{"compound": "Ti6CoSe2", "space_group": "P-62m", "method": "SCAN", "remark": "doubtful: it includes the strain energy of another functional's geometry", "formation energy [eV/atom]": -0.73}
{"compound": "Pb₅SnS₅Te", "space_group": "P3m1", "method": "optB88-vdW", "remark": "doubtful: it includes the strain energy of another functional's geometry", "formation energy [eV/atom]": -0.57}
{"compound": "LiSrAs", "space_group": "P6₃/mmc", "method": "r2SCAN", "formation energy [eV/atom]": -1.22}
{"compound": "CsCuCdS₂", "space_group": "Cmme", "method": "PET-OMat-S (machine-learned potential)", "formation energy [eV/atom]": -0.74}